Calculated properties

1. NbW₂(100) (#65), thickness t = 9.5 Å: r2SCAN surface energy per unit area 3.79 J/m^2
2. MgLa₂(001) (#63), thickness t = 14.3 Å: MACE-MPA-0 (machine-learned potential) (remark: doubtful: the cells may differ in a second way, such as a distortion that only some of them made, so their differences needn't come from the stated change) surface energy per unit area 0.65 J/m^2
3. Ta₅Nb₂Co₆(10-11) (#166), thickness t = 12.6 Å: r²SCAN+rVV10 (remark: doubtful: it includes the strain energy of another functional's geometry) surface energy per unit area 3.49 J/m^2
4. magnesium selenite(100) (#62), thickness t = 11.8 Å: MACE-MPA-0 (machine-learned potential) surface energy per unit area 0.57 J/m^2
5. hexagonal close-packed titanium(10-11), thickness t = 15.4 Å: r2SCAN surface energy per unit area 2.13 J/m^2; vs experiment: Ti (P63/mmc): mean surface energy 1.7 J/m²
6. KAuTe₂(100) (#127), thickness t = 8.0 Å: revTPSS (remark: doubtful: it includes the strain energy of another functional's geometry) surface energy per unit area 0.12 J/m^2
7. MgFeIr₂(110) (#225), thickness t = 8.5 Å: HSE06 (remark: doubtful: it includes the strain energy of another functional's geometry) surface energy per unit area 2.37 J/m^2
8. AuAsTe(001) (#14), thickness t = 12.9 Å: HSE06 (remark: doubtful: it includes the strain energy of another functional's geometry) surface energy per unit area 0.41 J/m^2
9. magnesium sulfide(10-10) (#186), thickness t = 10.4 Å: PBEsol surface energy per unit area 0.92 J/m^2
10. Au₂GaSn₂(010) (#36), thickness t = 19.4 Å: PBEsol surface energy per unit area 0.57 J/m^2
11. Pt₂Cu(001) (#139), thickness t = 5.6 Å: PET-OMat-S (machine-learned potential) surface energy per unit area 1.82 J/m^2
12. MgZnS₂(100) (#31), thickness t = 11.7 Å: r2SCAN surface energy per unit area 0.54 J/m^2
13. Ca₃Mg₄(0001) (#176), thickness t = 5.4 Å: MEAM (force field) surface energy per unit area 0.44 J/m^2
14. UCuSb2 (P4/nmm), (100) surface, 4.3 Å film: r2SCAN (remark: doubtful: it includes the strain energy of another functional's geometry) surface energy per unit area 0.70 J/m^2
15. aluminum oxide(110) (#15), thickness t = 9.3 Å: rigid-ion Morse (force field) surface energy per unit area 1.94 J/m^2; vs experiment: Al2O3 (phase not stated): mean surface energy 0.905 J/m² (polycrystal)
16. Pb₄SnSe₄Te(010) (#8), thickness t = 6.5 Å: PBEsol surface energy per unit area 0.49 J/m^2
17. Ti₄InGeC₂(11-20) (#187), thickness t = 7.7 Å: SevenNet-0 (machine-learned potential) surface energy per unit area 1.87 J/m^2
18. ScZr₅N₆(010) (#12), thickness t = 4.8 Å: r²SCAN+D3(BJ) surface energy per unit area 3.49 J/m^2
19. PtAu (P63/mmc), (10-10) surface, 12.1 Å film: PBEsol surface energy per unit area 1.26 J/m^2
20. Zr₂N₂O(101) (#139), thickness t = 7.5 Å: SevenNet-0 (machine-learned potential) surface energy per unit area 0.83 J/m^2
21. alpha-cristobalite SiO2 (P41212), (001) surface, 8.8 Å film: BKS (force field) surface energy per unit area 3.12 J/m^2; vs experiment: SiO2 (phase not stated): mean surface energy 0.287 J/m²
22. BaLa₃(110) (#123), thickness t = 10.5 Å: PET-OMAD-S (machine-learned potential) surface energy per unit area 0.37 J/m^2
23. Ca3Y (P4/nmm), (001) surface, 21.5 Å film: HISS (remark: doubtful: it includes the strain energy of another functional's geometry) surface energy per unit area 0.45 J/m^2
24. Nb4VMn5 (P4/mmm), (110) surface, 6.3 Å film: PBEsol (remark: doubtful) surface energy per unit area 2.90 J/m^2
25. Nb₃Au(110) (#123), thickness t = 4.8 Å: r²SCAN+SOC (remark: doubtful: it includes the strain energy of another functional's geometry) surface energy per unit area 1.96 J/m^2
26. Ta₂NbRu₂Cu(110) (#99), thickness t = 4.3 Å: LDA (remark: doubtful: it includes the strain energy of another functional's geometry) surface energy per unit area 2.64 J/m^2
27. TiAu₂(101) (#139), thickness t = 6.3 Å: PBEsol surface energy per unit area 2.11 J/m^2
28. Ca₂PtAu(010) (#38), thickness t = 3.9 Å: rev-vdW-DF2 (remark: doubtful: it includes the strain energy of another functional's geometry) surface energy per unit area 0.96 J/m^2
29. Ag2AlTe3 (Cc), (010) surface, 13.3 Å film: HISS (remark: doubtful: it includes the strain energy of another functional's geometry) surface energy per unit area 0.39 J/m^2
30. BaAu2GaAl (I-4m2), (100) surface, 8.9 Å film: PBEsol+D3 (remark: doubtful: it includes the strain energy of another functional's geometry) surface energy per unit area 1.16 J/m^2
31. CdHgS₂(100) (#115), thickness t = 10.4 Å: PET-OMat-S (machine-learned potential) surface energy per unit area 0.26 J/m^2
32. TaCuZn₂(110) (#99), thickness t = 4.0 Å: mBEEF (remark: doubtful: it includes the strain energy of another functional's geometry) surface energy per unit area 1.59 J/m^2